With r²SCAN+rVV10, we obtain for the etch step (*O)3SiH + HCl(g) → (*O)3SiCl + H2(g) (HCl replacing H) on α-cristobalite SiO2(101) with 4.9 Si-H per nm² (1.63 nm² cell) a vacuum-referenced highest occupied eigenvalue of the slab prior to the step of -8.13 eV, a vacuum-aligned LUMO level of the starting slab of -0.74 eV and a difference in outward supercell dipole between the transition state and the starting surface (TS minus surface) of -0.11 e Å.